Calculated properties

At the r2SCAN meta-GGA level, ordered Ba0.5Sr0.5O2 [P4/mmm, no. 123] shows a formation energy per atom of -2.05 eV atom⁻¹.
According to r2SCAN+rVV10, Hg3Cd2Be5Te10 [C2] has a formation energy per atom of -0.37 eV atom⁻¹.
According to r2SCAN+rVV10, Ba2SiH4 [Imm2, no. 44] has a formation energy per atom of -0.46 eV atom⁻¹.
At the r2SCAN+rVV10 level, MgIn9 [R-3m] shows a formation energy per atom of -0.02 eV atom⁻¹.
At the r2SCAN+rVV10 level, Zn2NiWRe2O14 [P-31c, no. 163] shows a formation energy per atom of -1.69 eV atom⁻¹.
According to r2SCAN+D4, Li3Ag14HBr18 [P31m, no. 157] has a formation energy per atom of -0.58 eV atom⁻¹.
At the r2SCAN+U level, HgTiO3 (mercury titanate) [R-3, no. 148] shows a formation energy per atom of -2.11 eV atom⁻¹.
At the r2SCAN meta-GGA level, BaZrN2 [P4/nmm, no. 129] shows a formation energy per atom of -1.53 eV atom⁻¹.
According to r2SCAN+rVV10, NaNb8In [Pmma, no. 51] has a formation energy per atom of 0.05 eV atom⁻¹.
At the vdW-DF-cx level, Rb2KRh2I9 [P-3m1, no. 164] shows a formation energy per atom of -0.78 eV atom⁻¹.
According to r2SCAN meta-GGA, Ca3LaFe8As8 [P222, no. 16] has a formation energy per atom of -0.62 eV atom⁻¹.
At the HSE06 hybrid DFT level, ZnHfO3 [R-3c, no. 167] shows a formation energy per atom of -2.72 eV atom⁻¹.
At the r2SCAN meta-GGA level, FeNiAs2 [Pmc21, no. 26] (NM calculation) shows a formation energy per atom of -0.11 eV atom⁻¹.
In the lab, HfN (Fm-3m) shows a formation enthalpy of -88.2 kcal/mol (B1, 298 K). According to r2SCAN meta-GGA, rock salt hafnium nitride has a formation energy per atom of -1.92 eV atom⁻¹.
In experiments on FeAl (B2, Pm-3m), the formation enthalpy is -50 kJ/mol, or -0.26 eV/atom. At the r2SCAN meta-GGA level, FeAl (iron monoaluminide) [P4/mmm, no. 123] shows a formation energy per atom of -0.20 eV atom⁻¹.
At the r2SCAN meta-GGA level, Eu2Pd3Ag14 [R-3m, no. 166] shows a formation energy per atom of -0.18 eV atom⁻¹.